First-principles data

[DFT-PBE] Sr2CdP2 (space group Ibam): ΔH_f = -0.9 eV per atom
[DFT (LDA)] Sr3Ga (space group Fm-3m): ΔH_f = 0.0 eV per atom
[DFT-r2SCAN] ordered InP0.8As0.2 (space group Cm): ΔH_f = -0.4 eV per atom
[DFT-PBE] B1 LaP: ΔH_f = -1.6 eV per atom [measured: formation enthalpy = -72.2 kcal/mol, or -1.57 eV/atom (NaCl type)]
[revPBE] ordered NaTa0.5Nb0.5O3 (space group P4mm) (remark: doubtful: it includes the strain energy of another functional's geometry): ΔH_f = -2.4 eV per atom
[DFT-PBEsol] ordered CdSe0.25Te0.75 (space group I-42m): ΔH_f = -0.4 eV per atom
[DFT-PBEsol] InAl5N5P (space group P3m1): ΔH_f = -0.9 eV per atom
[PBE+D3(BJ)] WSeTe (space group P-6m2): ΔH_f = -0.3 eV per atom
[DFT (LDA)] Cd2AsBr (space group R3m): ΔH_f = -0.3 eV per atom
[PBE+D2] TiO2 (space group P6222) (remark: doubtful: it includes the strain energy of another functional's geometry): ΔH_f = -3.0 eV per atom [measured: TiO2 (phase not stated): formation enthalpy = -218 kcal/mol (298 K)]
[AM05] Cu6ZnBi (space group Pmm2) (remark: doubtful: it includes the strain energy of another functional's geometry): ΔH_f = 0.1 eV per atom
[MACE-MPA-0 (machine-learned potential)] AlBP2 (space group P3m1): ΔH_f = -0.2 eV per atom
[DFT-PBE] ordered W0.25Mo0.75 (space group Cmmm): ΔH_f = 0.0 eV per atom
[DFT (LDA)] LaTaO4 (space group P-4m2): ΔH_f = -3.3 eV per atom
[DFT-r2SCAN] ordered InP0.4As0.6 (space group Imm2): ΔH_f = -0.4 eV per atom
[revPBE+D3(BJ)] Ca5Bi3 (space group P63/mcm) (remark: doubtful: it includes the strain energy of another functional's geometry): ΔH_f = -0.9 eV per atom
[MACE-MPA-0 (machine-learned potential)] CsAuC2N2 (space group R-3): ΔH_f = -0.2 eV per atom
[DFT-PBEsol] NbZr3O8 (space group R-3m): ΔH_f = -3.2 eV per atom
[RPBE] Au2O3 (space group Fdd2): ΔH_f = 0.1 eV per atom [measured: formation enthalpy = -3 kcal/mol]
[DFT-PBE] HgSnNAs (space group P3m1): ΔH_f = 0.5 eV per atom
[MS2] VTaNbC3 (space group P3m1) (remark: doubtful: it includes the strain energy of another functional's geometry): ΔH_f = -0.5 eV per atom
[MACE-MPA-0 (machine-learned potential)] L12 MnPt3: ΔH_f = -0.4 eV per atom
[PBE+D3(BJ)] SnVS2Te2 (space group P-6m2): ΔH_f = -0.3 eV per atom
[MACE-MPA-0 (machine-learned potential)] ordered Cd0.5Hg0.5Se (space group P-4m2): ΔH_f = -0.4 eV per atom
[LAK] MgZnO2 (space group R-3m) (remark: doubtful: it includes the strain energy of another functional's geometry): ΔH_f = -2.3 eV per atom
[SCAN] HgZn5Te6 (space group Cm) (remark: doubtful: it includes the strain energy of another functional's geometry): ΔH_f = -0.4 eV per atom
[DFT-PBE] Y5ScTa2O14 (space group C2/m) (remark: doubtful: it includes the strain energy of another functional's geometry): ΔH_f = -3.3 eV per atom
[DFT (LDA)] SnGe2S3 (space group Cm): ΔH_f = -0.4 eV per atom
[DFT-PBEsol] ZrPtSi (space group P4222): ΔH_f = -0.5 eV per atom
[MACE-MPA-0 (machine-learned potential)] V3FeSi4 (space group R3): ΔH_f = -0.4 eV per atom
[DFT-PBEsol] ScInBN3 (space group P-3m1) (remark: doubtful: it includes the strain energy of another functional's geometry): ΔH_f = -0.1 eV per atom
[RPBE] ordered MgSn0.5Ge0.5O3 (space group R3) (remark: doubtful: it includes the strain energy of another functional's geometry): ΔH_f = -1.8 eV per atom